DFT results

formula & symmetry & case & functional & remark & result \\
\hline
α-cristobalite SiO$_{2}$(101) with 4.9 Q3 silanols per nm² & - & etch step (*NH)(*O)2SiF + HF(g) → (*O)2SiF2···*NH2 (HF adding across the Si-N back bond; NH in place of one of the site's O neighbours), 1.63 nm^2 surface supercell & rev-vdW-DF2//r2SCAN+rVV10 & r2SCAN+rVV10 missed its lab check on barriers & intrinsic barrier from the adsorbed state 0.98 eV; TS energy relative to separated reactants 0.53 eV; transition-state energy relative to the final state, E$_{TS}$ − E$_{FS}$ 0.89 eV \\
melt-quenched amorphous InGaZnO$_{4}$ (quench rate 270 K/ps) & - & O atom (neighbours Ga at 1.87 Å (which has 3 O), Zn at 2.04 Å (4 O), In at 2.18 Å (5 O), In at 2.29 Å (6 O); 3.25 Å from the defect) at an O vacancy (charge 0; the missing O was bonded to 1 In and 2 Ga; nearest metals Ga at 1.7 Å, In at 2.0 Å, Ga at 2.1 Å, Ga at 3.0 Å and Zn at 3.3 Å), 1 eV line broadening, absolute energy scale set by the measured peak of ZnO & r2SCAN with a full core hole & such values missed their lab check; a learned potential made the glass & E$_{onset}$ (O K-edge, σ = 0.25 Mb) 531.49 eV; O K-edge XAS centroid (528–548 eV) 538.74 eV; O K-edge XANES peak energy (peak 1 of 3) 533.9 eV; absorption peak position E$_{peak}$ at the O K edge (peak 2 of 3) 537.7 eV; O K-edge XAS peak energy E$_{peak}$ (3rd of 3) 539.0 eV \\
amorphous multicomponent oxide with In, Ga and Zn cations in a mole ratio of 3:2:1 & - & In atom (bonded to 4 O; to 5 O without the defect; 2.33 Å from the defect) at an O vacancy (charge 0; the missing O was bonded to 2 In and 1 Zn; nearest metals In at 1.6 Å, In at 2.3 Å, Ga at 2.8 Å, Zn at 2.9 Å and Ga at 3.4 Å) & LAK on r2SCAN geometries & such values missed their lab check, which had only other elements; a learned potential made the glass & ¹¹⁵In NQCC (C_Q) -211 MHz \\
monoclinic zirconium(IV) oxide & #14 & interstitial nitrogen ($\mathrm{N_{i}}$), at the global minimum of its migration energy profile & r2SCAN & not checked against measurements & trace of the relaxation volume tensor for q = +3, E$_{F}$ at the VBM 6.4 Å³; V$_{rel}$ (q = +3, E$_{F}$ = CBM) 6.7 Å³ \\
SiN adsorbed on Al-terminated θ-CuAl2(001) & - & - & rev-vdW-DF2 & - & sum of net atomic Bader charges over the adsorbate -2.25 e; adsorption-induced work function shift Δφ for a surface area of 1.46 nm² per adsorbate 0.09 eV; largest harmonic frequency of the adsorbed species 711 1/cm \\
RhF$_{6}$/purge/AlH$_{3}$(N(CH$_{3}$)$_{3}$)/purge sequence for thermal RhAl ALD on Al/Rh-terminated RhAl(110) & - & doses: 10 Pa for 2 s then 100 Pa for 10 s, with 5 s purges & a mean-field microkinetic model on RPBE//rev-vdW-DF2 (worse than guessing on published processes) & this model missed its lab check; some by-products' volatility is assumed; saturation is unsure, as dense layers rebuild the surface; no growth of RhAl, with solid AlF3 favoured; that may be false, as this functional puts deposition too far uphill; the co-reactant alone keeps depositing its own metal & net Al gain per ALD cycle at a substrate temperature of 100 °C 0.00 atoms/nm²; net Rh gain per ALD cycle at a substrate temperature of 100 °C 0.00 atoms/nm² \\
elemental ruthenium & #194 & migration of a substitutional Ta impurity atom into a neighboring V_Ru, 2.64 Å hop along (0.33, 0.67, 0.5) in fractional coordinates & PBEsol & not checked against measurements & migration barrier 1.20 eV \\
gaseous Ru(tBu-dad) & - & name: (1,4-di-tert-butyl-1,4-diazabutadiene)ruthenium & B2GP-PLYP-D3(BJ)//ωB97X-D3(BJ) & not checked against measurements; a ground state's spin is unsure & VIE 5.64 eV; EA_v 0.48 eV; AEA 0.59 eV \\
a-TiO$_{2}$ slab with 4.1 surface OH per nm² & - & tris(acetylacetonato)ruthenium adsorbed, surface cell area 1.46 nm², p = 10 Pa & transition-state theory on rev-vdW-DF2//r2SCAN+rVV10 & not checked against measurements; a lower, reacted state exists; one patch of a glass that a learned potential made & log10 of the fractional coverage of physisorbed or chemisorbed intact molecules in equilibrium with the gas at 250 °C, not counting reactions -5.6 \\
anatase TiO$_{2}$ with 4 Ti replaced by Sn in a supercell of 8 formula units & - & one SQS realization, zero-stress geometry, s.g. P2221 & r2SCAN+rVV10 & not checked against measurements & shortest lattice parameter 3.867 Å; length of the second-longest cell vector 3.867 Å; maximum lattice parameter 10.014 Å; cell volume per formula unit 37.45 Å³; maximum displacement from an ideal lattice site 0.15 Å \\
Cu & Fm-3m & averaged over orientations, single crystal with fully diffuse surfaces & r2SCAN + a Boltzmann size-effect model & not checked against measurements & electrical resistivity at T = 295 K for a square cross-section interconnect line with 5 nm width 14.5 μΩ·cm; electrical resistivity at T = 295 K for a square cross-section interconnect line with 10 nm width 8.12 μΩ·cm; electrical resistivity at T = 295 K for a square cross-section interconnect line with 20 nm width 4.88 μΩ·cm; electrical resistivity at T = 295 K for a square cross-section interconnect line with 50 nm width 2.89 μΩ·cm \\
Ti(CH$_{3}$)Cl$_{2}$* + AlH$_{3}$Cl* → TiH(CH$_{3}$)Cl$_{2}$* + AlH$_{2}$Cl* on Al$_{3}$Ti(110) (Al termination) & - & - & rev-vdW-DF2 & - & length of the breaking Al-H bond in the transition state 2.24 Å; transition-state Ti–H distance for the bond being formed 3.14 Å; absolute value of the transition-state imaginary frequency, frozen slab 306 1/cm; Bader charge on the adsorbate in the transition state (net) -2.83 e; zero-point energy correction to the forward activation energy -0.05 eV \\